crystal  space group  theory  reflectance (450 nm) [%]  reflectance (550 nm) [%]  reflectance (633 nm) [%]  reflectance (650 nm) [%]
ordered PdIn₀.₂Al₀.₈  P4/mmm  r²SCAN  35  33  76  82